Task: estimate the r2SCAN+rVV10 result for HgI$_4$ (space group C2/c).
Answer: formation energy per atom -0.13 eV/atom